## Rh (space group Fm-3m), Cl on Rh's site
r²SCAN results
remark: another form has nearly the same energy
relaxation volume in a 216-site supercell: 4.5 Å^3
separation between the defect atom and its nearest Rh neighbour: 2.41 angstrom
displacement of the Cl defect atom from its site center: 0.52 angstrom
Q_Bader(Cl), defect atom: -0.40 e

## tantalum disilicide (TaSi2) (space group P6_222, no. 180), missing tantalum atom (V_Ta)
r²SCAN results
relaxation volume in a 243-site supercell: -4.5 Å^3
minimum distance between the vacant lattice site and Si: 2.46 angstrom

## 4H-silicon carbide (space group P6_3mc, no. 186), yttrium substituting for silicon (Y_Si), minimum-energy configuration at every charge state
HSE results
remark: not checked against measurements
Ω_rel for q = -1 with E_F at the valence-band maximum: 14.8 Å^3
relaxation volume in charge state -1 with the Fermi level at the conduction band minimum: 14.4 Å^3
change in formation energy per unit tensile biaxial strain in the (001) plane for charge state -1 with the Fermi level at the valence band maximum: -410 meV/%
strain derivative of the defect formation energy under uniaxial tension along [100], charge state -1, Fermi level at the VBM: -162 meV/%

## magnesia (MgO) (space group Fm-3m, no. 225), interstitial chlorine atom (Cl_i), in the most stable geometry along its diffusion pathway
GGA-PBEsol results
remark: not checked against measurements
Ω_rel for q = +1 with E_F at the valence-band maximum: 27.6 Å^3
relaxation volume in charge state +1 with the Fermi level at the conduction band minimum: 37.4 Å^3

## α-quartz silicon dioxide (space group P3_221, no. 154), interstitial nitrogen atom (N_i), minimum-energy configuration at every charge state
HSE results
remark: not checked against measurements
defect relaxation volume for q = 0: 10.9 Å^3

## body-centered cubic niobium metal, germanium–vacancy pair (Ge_Nb–V_Nb), in the most stable geometry along its diffusion pathway
r²SCAN results
remark: the same calculation in PBEsol missed its lab check
Ω_rel: -11.8 Å^3

## beta-gallium(III) oxide, palladium substituting for gallium (Pd_Ga), minimum-energy configuration at every charge state
DD-r2SCAN results
remark: not checked against measurements
Ω_rel for q = -1 with E_F at the valence-band maximum: 9.0 Å^3
relaxation volume in charge state -1 with the Fermi level at the conduction band minimum: 1.8 Å^3

## sinoite (disilicon dinitride oxide), oxygen on the nitrogen site (O_N), minimum-energy configuration at every charge state
HSE results
remark: not checked against measurements
Ω_rel for q = +1 with E_F at the valence-band maximum: -4.8 Å^3
relaxation volume in charge state +1 with the Fermi level at the conduction band minimum: 4.5 Å^3
change in formation energy per unit tensile biaxial strain in the (001) plane for charge state +1 with the Fermi level at the valence band maximum: 67 meV/%
strain derivative of the defect formation energy under uniaxial tension along [100], charge state +1, Fermi level at the VBM: 28 meV/%

## lutetium monosilicide (LuSi) (space group Cmcm, no. 63), interstitial carbon atom (C_i)
r²SCAN results
relaxation volume in a 192-site supercell: 6.0 Å^3
separation between the defect atom and its nearest Si neighbour: 2.03 angstrom
Q_Bader(C), defect atom: -2.26 e

## tantalum metal (Ta) (space group Im-3m, no. 229), tungsten on a lattice site (W_Ta)
r²SCAN results
relaxation volume in a 216-site supercell: -2.6 Å^3
separation between the defect atom and its nearest Ta neighbour: 2.81 angstrom
Q_Bader(W), defect atom: -0.93 e

## HZO (HfZrO4) (space group Pc, no. 7), fluorine–tungsten complex (F_O–W_Hf), alloy with ordered site occupancies, energetically preferred defect structure taken separately for each charge
r²SCAN results
remark: not checked against measurements
Ω_rel for q = +1 with E_F at the valence-band maximum: -1.8 Å^3
relaxation volume in charge state +1 with the Fermi level at the conduction band minimum: 0.3 Å^3

## hexagonal La2O3 (space group P-3m1), vacancy of La, in its lowest form at each charge
HSE results
remark: an unsure charge correction; not checked against measurements
Ω_rel for q = -3 with E_F at the valence-band maximum: 11.6 Å^3
relaxation volume in charge state -3 with the Fermi level at the conduction band minimum: 9.1 Å^3

## fluorite-type nickel disilicide, indium substituting for nickel (In_Ni)
RPBE results
remark: not checked against measurements
Ω_rel: 27.4 Å^3
formation energy sensitivity to equibiaxial tensile strain in the (001) plane, ∂E_form/∂ε: -137 meV/%
strain derivative of the defect formation energy under uniaxial tension along [100]: -40 meV/%

## CoSi (space group P213), Fe on Co's site
r²SCAN results
remark: it's magnetic in only some functionals
relaxation volume in a 216-site supercell: 1.2 Å^3
separation between the defect atom and its nearest Si neighbour: 2.27 angstrom
Q_Bader(Fe), defect atom: -0.32 e
on-site magnetic moment of the Fe point defect, component along the net moment of the supercell: 0.93 Bohr magnetons

## IGZO (InGaZnO4) (space group P2/m, no. 10), tin–vacancy complex (Sn_In–V_In), chemically ordered cations, lowest-energy relaxed structure in each charge state
r²SCAN results
remark: not checked against measurements
Ω_rel for q = -2 with E_F at the valence-band maximum: -2.7 Å^3
relaxation volume in charge state -2 with the Fermi level at the conduction band minimum: -9.1 Å^3
change in formation energy per unit tensile biaxial strain in the (001) plane for charge state -2 with the Fermi level at the valence band maximum: 30 meV/%
strain derivative of the defect formation energy under uniaxial tension along [100], charge state -2, Fermi level at the VBM: 14 meV/%

## beta-Si3N4 (space group P63/m), Os on Si's site, in its lowest form at each charge
r²SCAN results
remark: not checked against measurements
Ω_rel for q = -1 with E_F at the valence-band maximum: 8.0 Å^3
relaxation volume in charge state -1 with the Fermi level at the conduction band minimum: 5.7 Å^3

## cubic yttria, fluorine–nitrogen complex (F_O–N_O), minimum-energy configuration at every charge state
r²SCAN results
remark: not checked against measurements
defect relaxation volume for q = 0: 3.8 Å^3
lower bound over defect orientations of the formation energy change per unit tensile biaxial strain in the (001) plane, defect charge 0: -38 meV/%
maximum dE_f/dε over defect orientations for biaxial tensile strain in the (001) plane, charge state 0: -32 meV/%
rate of change of the formation energy with uniaxial-stress tensile strain along [110], q = 0, lowest value over orientations: -31 meV/%
dE_f/dε for uniaxial stress ∥ [110] (ε > 0 in tension, q = 0, max. over orientations): 1 meV/%

## wurtzite gallium(III) nitride, interstitial arsenic atom (As_i), in the most stable geometry along its diffusion pathway
r²SCAN results
remark: a rival form or path lies close; not checked against measurements
Ω_rel for q = +3 with E_F at the valence-band maximum: 23.2 Å^3
relaxation volume in charge state +3 with the Fermi level at the conduction band minimum: 40.3 Å^3

## cubic diamond (carbon), interstitial hydrogen atom (H_i), in the most stable geometry along its diffusion pathway
r²SCAN results
remark: this method missed its lab check
Ω_rel for q = +1 with E_F at the valence-band maximum: 4.1 Å^3
relaxation volume in charge state +1 with the Fermi level at the conduction band minimum: 4.9 Å^3

## rutile GeO2 (space group P42/mnm), As on Ge's site next to interstitial H, in its lowest form at each charge
DD-r2SCAN results
remark: not checked against measurements
defect relaxation volume for q = 0: 12.4 Å^3
biaxial strain coefficient of the formation energy, (001) plane, tensile strain positive, charge state q = 0: -243 meV/%
rate of change of the formation energy with uniaxial-stress tensile strain along [100], q = 0, lowest value over orientations: -98 meV/%
dE_f/dε for uniaxial stress ∥ [100] (ε > 0 in tension, q = 0, max. over orientations): -30 meV/%

## rhombohedral LaAlO3 (space group R-3c), Cu on Al's site, in its lowest form at each charge
r²SCAN results
remark: rough, as the host's stress is far from linear; not checked against measurements
Ω_rel for q = -1 with E_F at the valence-band maximum: 8.3 Å^3
relaxation volume in charge state -1 with the Fermi level at the conduction band minimum: 9.3 Å^3

## Al3Nb (space group I4/mmm), Si on Nb's site, D022 structure
r²SCAN results
relaxation volume in a 256-site supercell: 4.9 Å^3
separation between the defect atom and its nearest Al neighbour: 2.57 angstrom
displacement of the Si defect atom from its site center: 0.53 angstrom
Q_Bader(Si), defect atom: -2.41 e

## zinc-blende SiGe, vacancy–hydrogen complex (V_Si–H_i), alloy with ordered site occupancies, energetically preferred defect structure taken separately for each charge
r²SCAN results
remark: not checked against measurements
Ω_rel for q = +1 with E_F at the valence-band maximum: -2.6 Å^3
relaxation volume in charge state +1 with the Fermi level at the conduction band minimum: -5.4 Å^3
change in formation energy per unit tensile biaxial strain in the (001) plane for charge state +1 with the Fermi level at the valence band maximum: 18 meV/%
lowest slope of formation energy vs. tensile strain among defect orientations, uniaxial stress along [110], charge +1, Fermi level at the valence band maximum: -38 meV/%
maximum strain derivative of the defect formation energy over orientations, uniaxial tension along [110], charge state +1, Fermi level at the VBM: 55 meV/%

## zirconium orthosilicate (ZrSiO4) (space group I4_1/amd, no. 141), fluorine–hydrogen complex (F_O–H_i), minimum-energy configuration at every charge state
r²SCAN results
remark: the pair may not be bound; not checked against measurements
Ω_rel for q = +2 with E_F at the valence-band maximum: 4.3 Å^3
relaxation volume in charge state +2 with the Fermi level at the conduction band minimum: 13.1 Å^3
change in formation energy per unit tensile biaxial strain in the (001) plane for charge state +2 with the Fermi level at the valence band maximum: -76 meV/%
lowest slope of formation energy vs. tensile strain among defect orientations, uniaxial stress along [100], charge +2, Fermi level at the valence band maximum: -111 meV/%
maximum strain derivative of the defect formation energy over orientations, uniaxial tension along [100], charge state +2, Fermi level at the VBM: 38 meV/%

## B2 NiAl (space group Pm-3m), Sb on Al's site
RPBE results
remark: not checked against measurements
Ω_rel: 8.5 Å^3
formation energy sensitivity to equibiaxial tensile strain in the (001) plane, ∂E_form/∂ε: -55 meV/%
strain derivative of the defect formation energy under uniaxial tension along [100]: -17 meV/%

## θ-Al2O3 (space group C2/m), F on O's site, in its lowest form at each charge
DD-r2SCAN results
remark: not checked against measurements
Ω_rel for q = -1 with E_F at the valence-band maximum: 6.3 Å^3
relaxation volume in charge state -1 with the Fermi level at the conduction band minimum: -0.9 Å^3
change in formation energy per unit tensile biaxial strain in the (001) plane for charge state -1 with the Fermi level at the valence band maximum: -239 meV/%
strain derivative of the defect formation energy under uniaxial tension along [100], charge state -1, Fermi level at the VBM: -29 meV/%

## Cu (space group Fm-3m), B on Cu's site
r²SCAN results
relaxation volume in a 216-site supercell: -5.8 Å^3
separation between the defect atom and its nearest Cu neighbour: 2.46 angstrom
Q_Bader(B), defect atom: -0.37 e

## L12 scandium trialuminide, cadmium substituting for aluminum (Cd_Al)
r²SCAN results
remark: not checked against measurements
Ω_rel: 5.7 Å^3
lower bound over defect orientations of the formation energy change per unit tensile biaxial strain in the (001) plane: -63 meV/%
maximum dE_f/dε over defect orientations for biaxial tensile strain in the (001) plane: -48 meV/%
strain derivative of the defect formation energy for uniaxial stress along [100] (tensile strain positive), minimum over defect orientations: -26 meV/%
rate of change of the formation energy with uniaxial-stress tensile strain along [100], highest value over orientations: -14 meV/%

## diamond cubic Si (space group Fd-3m), Pd on Si's site, in its lowest form at each charge
DD-r2SCAN results
remark: the spin is unsure
defect relaxation volume for q = 0: -2.0 Å^3
lower bound over defect orientations of the formation energy change per unit tensile biaxial strain in the (001) plane, defect charge 0: -68 meV/%
maximum dE_f/dε over defect orientations for biaxial tensile strain in the (001) plane, charge state 0: 177 meV/%
rate of change of the formation energy with uniaxial-stress tensile strain along [110], q = 0, lowest value over orientations: -63 meV/%
dE_f/dε for uniaxial stress ∥ [110] (ε > 0 in tension, q = 0, max. over orientations): 83 meV/%

## B4 zinc(II) oxide, interstitial boron atom (B_i), in the most stable geometry along its diffusion pathway
r²SCAN results
remark: not checked against measurements
Ω_rel for q = +3 with E_F at the valence-band maximum: 27.6 Å^3
relaxation volume in charge state +3 with the Fermi level at the conduction band minimum: 32.6 Å^3

## fcc nickel, vacancy (V_Ni)
GGA-PBEsol results
remark: the same calculation in RPBE missed its lab check
Ω_rel: -3.8 Å^3
formation energy sensitivity to equibiaxial tensile strain in the (111) plane, ∂E_form/∂ε: 76 meV/%
strain derivative of the defect formation energy under uniaxial tension along [100]: 15 meV/%

## o-hafnia (space group Pca2_1, no. 29), carbon–carbon complex (C_O–C_O), minimum-energy configuration at every charge state
HSE results
remark: not checked against measurements
Ω_rel for q = +1 with E_F at the valence-band maximum: 7.5 Å^3
relaxation volume in charge state +1 with the Fermi level at the conduction band minimum: 8.9 Å^3